Calculated properties

At the r2SCAN meta-GGA level, Cs4Rb2O (I4/mmm) shows a net magnetic moment μ of 0.05 μB per atom. At the r2SCAN+rVV10 level, monoclinic HfIn11O24Sn4 (C2) shows a net magnetic moment μ of 0.00 μB per atom.